Simulation summary

When Ti4Re3Al in Pmmm is calculated with r²SCAN, the D_calc is 10.62 g cm⁻³, the decomposition energy ΔE_d (compound minus competing phases) is 25 meV atom⁻¹, the E_coh per atom is 6.11 eV per atom and the density of states at the Fermi energy is 0.76 per eV per atom. When Fe2C (111) in Pnnm is calculated with r2SCAN+rVV10, the electron work function is 5.0 eV. When Ca7Tl2AlO2 in Cmmm is calculated with r²SCAN, the energy width of the hyperbolic regime is 0.21 eV, the chroma C* is 10, the lightness in CIE L*a*b* colour space is 71, the a* is 8, the CIELAB yellow-blue coordinate b* is -6 and the plasma energy (minimum over polarisation directions) is 1.58 eV. We ran HSE on Er2GaS in Cmcm (remark: 4f levels left out) and found that its theoretical VBM–CBM gap is 0.0 eV. We ran r2SCAN+rVV10, from the optical spectrum on TlSr4O5 in I4/m and found that its plasma frequency of the conduction electrons is 1.79 eV. We ran r²SCAN on ScAlO3 in R3c (remark: without LO-TO splitting) and found that its ω_max(Γ) is 722 1/cm. We ran r2SCAN+rVV10 on Sn2Te5 in C2/m and found that its total magnetic moment per atom is 0.0 μB per atom. We ran r²SCAN on Sr2NbO4 in I4/mmm and found that its formation energy from the elements is -3.0 eV per atom. When Zn2TeO5 in C2/c is calculated with r²SCAN, the κ_L along the highest-κ direction at 300 K (r2SCAN, BTE) is 4.12 W/m-K. When Al2Se3 in Cc is calculated with r²SCAN, the shear elastic modulus is 23 GPa and the tensile modulus is 56 GPa. We ran the Bethe-Salpeter equation (on r2SCAN's bands) on 2H-LiNbS2 in P63/mmc and found that its E_b^BSE (lowest singlet exciton) is 0.119 eV, its singlet–triplet energy gap ΔE_ST is 31.4 meV, its f_osc (first bright exciton, optimal polarization) is 0.4 per nm³, its total oscillator strength of the lowest bright exciton is 0.28 per nm³, its splitting between the lowest singlet and the first non-dark singlet is 23 meV and its energy offset ΔE of the lowest optically bright exciton from the lowest singlet state is 23 meV. We ran G₀W₀@r2SCAN (with r2SCAN's spin-orbit coupling added) on Y3GaS6 in Cmc2_1 and found that its theoretical spin-orbit-corrected G0W0 minimum direct gap is 3.56 eV and its theoretical energy difference between the lowest direct and fundamental quasiparticle gaps (G₀W₀ including spin–orbit coupling) is 0.02 eV. When Li4Ni3Ti3Sb2O16 in Cm is calculated with r2SCAN+U (remark: without scattering by spins), the κ_L along a at 300 K (BTE, r2SCAN+U) is 3.83 W/m-K, the b-axis lattice thermal conductivity κ_l at T = 300 K from Boltzmann transport theory at the r²SCAN+U level is 5.49 W/m-K, the lattice thermal conductivity along the c axis at 300 K (BTE, r2SCAN+U) is 4.71 W/m-K, the maximum directional κ_L at 300 K from the r2SCAN+U phonon Boltzmann transport equation is 5.49 W/m-K and the average κ_L at 300 K without isotope scattering (r2SCAN+U, phonon BTE) is 4.69 W/m-K. We ran r2SCAN+U+rVV10 on TiGeO3 in R-3 and found that its four-phonon contribution to the total scattering rate of heat-carrying phonons at 300 K (BTE, r2SCAN+U) is 7.5 %, its r2SCAN+U BTE phonon MFP at 50% thermal conductivity accumulation at 300 K is 158.5 nm, its average κ_L at 300 K without isotope scattering (r2SCAN+U, phonon BTE) is 12.08 W/m-K and its vdW-corrected r²SCAN+U gain in phonon thermal conductivity at 300 K with all elements monoisotopic is 1.13 %. We ran r²SCAN on Sr2CaBN3 in P4/mmm and found that its bulk elastic modulus is 76 GPa. We ran r²SCAN on Ti3ZnO (110) in Pm-3m and found that its E_surf is 1.9 J m-2.